Computed values

amorphous In-Ga-Zn oxide (In:Ga:Zn = 2:1:3), Zn atom (bonded to 4 O; to 5 O without the defect; 2.82 Å from the defect) at interstitial H (charge -1; as a hydroxyl; nearest metals Zn at 2.5 Å, In at 2.7 Å, Zn at 2.7 Å, Zn at 2.8 Å and In at 3.1 Å); LAK on r2SCAN geometries (remark: such values missed their lab check; a learned potential made the glass; metals trap two of the electrons, and in HSE06 such forms are almost never as stable as charge +1; includes a lasting rearrangement of the glass); C_Q(⁶⁷Zn) -24.3 MHz
GaN (space group P63mc, #186), primary Ga recoil, wz, primary knock-on atom with 4 N neighbours, 192 atoms, T = 0 K, launched along [-0.52 1 -0.48 0.13], 41° off a bond, passing 0.5 Å from the Ga atom 3.2 Å downrange; r2SCAN molecular dynamics (remark: not checked against measurements); stored defect energy after relaxation (46.9 eV PKA) 15.82 eV; stored defect energy after relaxation (51.4 eV PKA) 8.26 eV
clean β-Ga2O3(010) surface, surface Ga atom (bonded to 3 O, and to F of the adsorbate; 0.3 Å below the adsorbate-free surface's top heavy atom; one of 2 alike) beside reacted SiF4 (split into F3Si (on Ga and O) and F (on Ga)), adsorbed at an areal density of 0.73/nm²; r2SCAN on r2SCAN+rVV10 geometries (remark: the surface is metastable, as it has a lower form; other products may be lower); ground-state Bader charge of Ga 1.87 e; Q_Bader of Ga (final state, incl. core-hole charge) 2.25 e; initial-state ΔBE(Ga 2p3/2) range across like atoms (max − min) 0.13 eV
C (space group Fd-3m, #227), substitutional Pt atom, M_tot = 0 μ_B at q = 0, M_tot = 1 μ_B at q = -1, metastable state at q = -1; r²SCAN (remark: the spin is unsure; such values missed their lab check); full width at half maximum of the emission band at 0 K for electron capture at charge 0 0.16 eV; photoluminescence linewidth at 0 K for recombination of a valence-band hole with the defect in charge state -1 0.18 eV